First-principles data

With HSE03, we obtain for the (11-20) surface of TaWN2 (space group P3m1) (4.5 Å film) (remark: doubtful: it includes the strain energy of another functional's geometry) an E_surf of 1.31 J m-2.
Calculations on the (11-20) surface plane of ordered Ca2NCl0.5I0.5 (space group R-3m) (film thickness 9.2 Å) with SOGGA (remark: doubtful: it includes the strain energy of another functional's geometry) yield an E_surf of 0.84 J m-2.
With DFT (LDA), we obtain for the (110) surface plane of CoCu8 (space group I4/mmm) (film thickness 10.6 Å) (remark: doubtful: it includes the strain energy of another functional's geometry) an E_surf of 2.31 J m-2.
With hybrid DFT (HSE06), we obtain for the (0001) surface plane of rhombohedral trinickel diselenide (film thickness 14.2 Å) (remark: doubtful: it includes the strain energy of another functional's geometry) an E_surf of 1.30 J m-2.
Calculations on the (110) surface plane of Mg3Sc4Cu (space group P4/mmm) (film thickness 9.2 Å) with hybrid DFT (HSE06) (remark: doubtful: it includes the strain energy of another functional's geometry) yield an E_surf of 1.20 J m-2.
Calculations on the (010) surface of ZrAuGa (space group Pnma) (8.0 Å film) with DFT (r2SCAN) yield an E_surf of 1.90 J m-2.
Calculations on the (110) surface plane of TiVFeCo (space group F-43m) (film thickness 6.1 Å) with SevenNet-0 (machine-learned potential) yield an E_surf of 1.69 J m-2.
Calculations on the (101) surface plane of Ti4CoGe3 (space group I4/mcm) (film thickness 11.0 Å) with r2SCAN+rVV10 (remark: doubtful: it includes the strain energy of another functional's geometry) yield an E_surf of 2.09 J m-2.
Calculations on the (10-10) surface plane of LaPd2Ga (space group P63/mmc) (film thickness 3.8 Å) with vdW-DF3-opt1 (remark: doubtful: it includes the strain energy of another functional's geometry) yield an E_surf of 1.57 J m-2.
Calculations on the (100) surface plane of strontium zinc oxide (space group Pna21) (film thickness 9.4 Å) with HISS (remark: doubtful: it includes the strain energy of another functional's geometry) yield an E_surf of 0.76 J m-2.
Calculations on the (100) surface plane of Rb3O4F (space group I4/mmm) (film thickness 6.1 Å) with DFT (LDA) (remark: doubtful: it includes the strain energy of another functional's geometry) yield an E_surf of 0.42 J m-2.
With PET-OMAD-S (machine-learned potential), we obtain for the (110) surface plane of LaPtAuGa2 (space group P4/nmm) (film thickness 6.6 Å) an E_surf of 1.02 J m-2.
Calculations on the (101) surface plane of Ti2Ag (space group I4/mmm) (film thickness 11.3 Å) with PET-OMAD-S (machine-learned potential) yield an E_surf of 2.06 J m-2.
With hybrid DFT (HSE06), we obtain for the (11-20) surface plane of YZrN2 (space group R-3m) (film thickness 13.2 Å) (remark: doubtful: it includes the strain energy of another functional's geometry) an E_surf of 2.60 J m-2.
With r2SCAN+SOC, we obtain for the (010) surface plane of Mg2Y3Au3Zn (space group Amm2) (film thickness 13.0 Å) (remark: doubtful: it includes the strain energy of another functional's geometry) an E_surf of 1.36 J m-2.
With r2SCAN+rVV10, we obtain for the (110) surface plane of Cs2RbFeF6 (space group Fm-3m) (film thickness 6.5 Å) an E_surf of 0.39 J m-2.
With DFT (PBEsol), we obtain for the (110) surface plane of V4Fe5Ga (space group P4/mmm) (film thickness 6.0 Å) an E_surf of 2.57 J m-2.
With HSE12+SOC, we obtain for the (010) surface plane of laurionite-type SrHOI (film thickness 4.2 Å) (remark: doubtful: it includes the strain energy of another functional's geometry) an E_surf of 0.25 J m-2.
Calculations on the (010) surface of ZnSnO3 (space group Pnc2) (15.6 Å film) with DFT (PBEsol) yield an E_surf of 1.19 J m-2.
With DFT (PBEsol), we obtain for the (10-10) surface plane of Mg3Y3PdCu2 (space group P-62m) (film thickness 19.2 Å) an E_surf of 1.25 J m-2.
With EAM (force field), we obtain for the (10-11) surface plane of Ta7Fe6 (space group R-3m) (film thickness 4.2 Å) an E_surf of 2.46 J m-2.
Calculations on the (100) surface plane of BaGa4 (space group I4/mmm) (film thickness 6.8 Å) with DFT (PBEsol) yield an E_surf of 0.81 J m-2.
With hybrid DFT (HSE06), we obtain for the (010) surface plane of Ta2Co3Cu3 (space group Cm) (film thickness 5.4 Å) (remark: doubtful: it includes the strain energy of another functional's geometry) an E_surf of 2.69 J m-2.
Calculations on the (110) surface plane of TaW2Mo (space group Fm-3m) (film thickness 4.5 Å) with PET-OMAD-S (machine-learned potential) yield an E_surf of 3.09 J m-2.
With DFT (LDA), we obtain for the (110) surface plane of AgInBi (space group F-43m) (film thickness 9.6 Å) (remark: doubtful: it includes the strain energy of another functional's geometry) an E_surf of 0.63 J m-2.
With BEEF-vdW, we obtain for the (010) surface plane of MgAu3Zn4 (space group C2/m) (film thickness 3.6 Å) (remark: doubtful: it includes the strain energy of another functional's geometry) an E_surf of 0.88 J m-2.
With hybrid DFT (HSE06), we obtain for the (110) surface plane of ordered In0.5Ga0.5As0.5Sb0.5 (space group P2221) (film thickness 8.6 Å) (remark: doubtful: it includes the strain energy of another functional's geometry) an E_surf of 0.44 J m-2.
With DFT (PBEsol), we obtain for the (001) surface plane of ZrNbO4 (space group C2/m) (film thickness 12.8 Å) (remark: doubtful: a missing or small moment may come from starting with too little spin, or none) an E_surf of 0.76 J m-2.
With MACE-MPA-0 (machine-learned potential), we obtain for the (11-20) surface plane of Cr2SbTe6 (space group P-31m) (film thickness 14.0 Å) (remark: not the ground state) an E_surf of 0.39 J m-2.
Calculations on the (001) surface plane of Ni4Cu4Zn (space group I4/mmm) (film thickness 3.6 Å) with PET-OMat-S (machine-learned potential) yield an E_surf of 1.87 J m-2.
Calculations on the (100) surface plane of MgPd2 (space group Pnma) (film thickness 10.9 Å) with DFT (LDA) (remark: doubtful: it includes the strain energy of another functional's geometry) yield an E_surf of 1.84 J m-2.
Calculations on the (11-20) surface plane of Mo2AlC (space group R3m) (film thickness 9.0 Å) with DFT (r2SCAN) yield an E_surf of 2.57 J m-2.